First-principles data

ordered V2Al2.5Ga0.5 in No. 2 / r2SCAN / mean bond length at the Ga site for 12-fold coordination: 2.738 Å